## Cs3KRb2O6 (No. 44)
r2SCAN+D4 results
hole effective mass (harmonic mean over directions): 2.208 m_e

## AgCu2I4 (P-42m)
GFN1-xTB (tight binding) results
lowest zone-center optical phonon frequency (negative if imaginary): 45.81 1/cm

## BaSrAgBi (F-43m)
AM05 results
lowest zone-center optical phonon frequency (negative if imaginary): 59.23 1/cm

## MgC2 (magnesium acetylide) (No. 136), biaxially strained by +1.5% in the (110) plane, cell otherwise fixed
PET-MAD-S 1.6 (machine-learned potential) results
energy difference ΔE with respect to the unstrained lattice: 3.763 meV atom⁻¹
avg. in-plane stress (+ = tension): 2.980 GPa